{"compound": "ordered Mg1.5Cd0.5TaPd9", "space_group": "I4mm", "method": "GGA-PBEsol", "volume [Å³ per atom]": 15.0}
{"compound": "Y2InN", "space_group": "Cmcm", "system": "(001) surface, 7.2 Å film", "method": "r2SCAN meta-GGA", "surface energy [J/m²]": 1.01}
{"compound": "IrCo2Al", "space_group": "P4/mmm", "method": "MACE-MPA-0 (machine-learned potential)", "remark": "doubtful: it relaxed to a cell whose proportions differ from the given one's by over 8%", "formation energy [eV per atom]": -0.22}
{"compound": "Sn4GeTe5", "space_group": "I4", "system": "(100) surface, 14.7 Å film", "method": "DFT-LDA", "remark": "doubtful: it includes the strain energy of another functional's geometry", "surface energy [J/m²]": 0.36}
{"compound": "Cs4HClBr2", "space_group": "P2/m", "system": "I_Cl center, on 1 of 4 sublattice sites", "method": "WC", "remark": "doubtful: it includes the strain energy of another functional's geometry", "substitution energy [eV]": 0.93}
{"compound": "ordered Pb2SnSe1.5Te1.5", "space_group": "P1", "method": "HSE06 hybrid DFT", "calculated widest gap near the Fermi level [eV]": 0.646, "calculated gap between filled and empty levels [eV]": 0.646}
{"compound": "TiTaSi", "space_group": "P4/nmm", "method": "r2SCAN meta-GGA", "volume [Å³ per atom]": 15.5}
{"compound": "4H-GeC", "space_group": "P63mc", "system": "neutral Ge vacancy (site 2 of 2), 32-atom cell", "method": "B1WC", "remark": "doubtful", "net spin moment of the cell [μB]": 0.500, "largest spin moment on one atom [μB]": 0.362}